Computed values

amorphous In-Sn-Zn oxide (In:Sn:Zn = 4:1:1) by DFT (r2SCAN) (remark: a learned potential made the glass; not checked against measurements) => population of 4-fold In sites as a share of all In 2 %, population of 5-fold In sites as a share of all In 38 %, population of 6-fold In sites as a share of all In 58 %, population of 7-fold In sites as a share of all In 2 %